DFT results

At the DFT (r2SCAN) level, a (11-21) slab of beta-diniobium nitride shows an E_surf of 2.36 J/m2.
At the DFT (r2SCAN) level, a (11-26) slab of tristrontium aluminate in R3c (remark: perhaps lowered by a distortion) shows an E_surf of 1.30 J/m2.
At the r²SCAN+rVV10 level, the (21-30) surface of hexagonal InGaO3 in P63/mmc shows an E_surf of 1.58 J/m2.
According to DFT (r2SCAN), a (1 1 0) slab of B2 Mo1 Nb2 in P4/mbm has an E_surf of 3.53 J/m2.
At the DFT (r2SCAN) level, the (011) surface of Ba2PrGaS5 in Ima2 shows an E_surf of 0.64 J/m2.
At the r²SCAN+rVV10 level, a (2 1 1) slab of Cl4 Mn1 Tl2 in I4/mmm shows an E_surf of 0.31 J/m2.
According to r²SCAN+rVV10, a (01-12) slab of Ag3 F6 Na3 O6 W2 in R-3 (remark: perhaps lowered by a distortion) has an E_surf of 0.62 J/m2.
At the r²SCAN+rVV10 level, the (20-1) surface of Cu2HgSiTe2Se2 in C2 shows an E_surf of 0.50 J/m2.